Simulation summary

[r2SCAN with independent particles and HSE06's gap] K2NaGaP2 (Ibam), gap: HSE06, wavelength: 589, thickness: 500: high-frequency dielectric constant ε∞ in the independent-particle approximation = 6.21
[r2SCAN with independent particles and HSE06's gap] boron disulfide (P2₁/c): high-frequency dielectric constant ε∞ in the independent-particle approximation = 4.33, Abbe number = 15.2, polarization-dependent absorption edge shift = 0.53 eV, abs. coeff. (589 nm) = 0.00 per μm
[r2SCAN+rVV10 with independent particles and r2SCAN+rVV10's gap] Na₅MgSnSb (P6̄m2): high-frequency dielectric constant ε∞ in the independent-particle approximation = 11.83, polarization-dependent absorption edge shift = 0.63 eV
[r2SCAN+rVV10 with independent particles and HSE06's gap] Cs2Ag3Br7 (Pm): high-frequency dielectric constant ε∞ in the independent-particle approximation = 4.22, polarization-dependent absorption edge shift = 0.04 eV, theoretical maximum solar cell efficiency for a film 500 nm thick = 20.2 %, abs. coeff. (589 nm) = 2.95 per μm
[r2SCAN+rVV10 with independent particles and HSE06's gap] ordered BiI₀.₅Cl₀.₅ (C2/m), gap: HSE06, wavelength: 589, thickness: 500: high-frequency dielectric constant ε∞ in the independent-particle approximation = 8.96
[r2SCAN with independent particles and r2SCAN's gap] SrCaSi (P4/nmm): high-frequency dielectric constant ε∞ in the independent-particle approximation = 10.98, polarization-dependent absorption edge shift = 0.14 eV
[r2SCAN with independent particles and HSE06's gap] Hf₃ZrO₄Se₄ (R3): high-frequency dielectric constant ε∞ in the independent-particle approximation = 7.23, Abbe number = 15.4, polarization-dependent absorption edge shift = 0.04 eV, theoretical maximum solar cell efficiency for a film 500 nm thick = 0.2 %, abs. coeff. (589 nm) = 0.00 per μm
[an independent-particle absorption spectrum (r2SCAN, shifted to HSE06's gap)] CuSnSbSe₃ (Pmn2₁): high-frequency dielectric constant ε∞ in the independent-particle approximation = 9.76, zero-frequency birefringence at the independent-particle level = 0.029, independent-particle refractive index in the long-wavelength limit = 3.12, polarization-dependent absorption edge shift = 0.24 eV, calculated energy of the absorption threshold above the fundamental gap = 0.50 eV
[r2SCAN with independent particles and HSE06's gap] Ca4TiN4 (P-1): high-frequency dielectric constant ε∞ in the independent-particle approximation = 5.55, polarization-dependent absorption edge shift = 0.16 eV, theoretical maximum solar cell efficiency for a film 500 nm thick = 5.3 %, abs. coeff. (589 nm) = 0.00 per μm
[r2SCAN+rVV10 with independent particles and HSE06's gap] Cs₂InSbCl₆ (Fm3̄m): high-frequency dielectric constant ε∞ in the independent-particle approximation = 6.28, polarization-dependent absorption edge shift = 0.00 eV, abs. coeff. (589 nm) = 13.90 per μm
[r2SCAN with independent particles and G0W0's gap] As8O11 (P1): high-frequency dielectric constant ε∞ in the independent-particle approximation = 3.59, Abbe number = 29.7, polarization-dependent absorption edge shift = 0.38 eV, abs. coeff. (230 nm) = 26.57 per μm
[an independent-particle absorption spectrum (r2SCAN+rVV10, shifted to HSE06's gap)] NaBaAs (P-62m): high-frequency dielectric constant ε∞ in the independent-particle approximation = 7.84, zero-frequency birefringence at the independent-particle level = 0.003, independent-particle refractive index in the long-wavelength limit = 2.80, polarization-dependent absorption edge shift = 0.31 eV, calculated energy of the absorption threshold above the fundamental gap = 0.24 eV